First-principles data

the Al(311) surface [Fm-3m, cubic] (3.6 Å film) was studied in r2SCAN+D3(BJ), where its density of electronic states g(E) within roughly 0.2 eV on either side of the Fermi level equals 0.601 states/eV per atom.